crystal  symmetry  system  theory  atomic volume [Å³ per atom]
Ir2In2B  Immm  at 4.5 GPa  HSE12  15.3
orthorhombic Al2Ga2N3P  Cmm2  under biaxial strain of +1.5% in the (001) plane  PET-MAD-S 1.6 (machine-learned potential)  13.1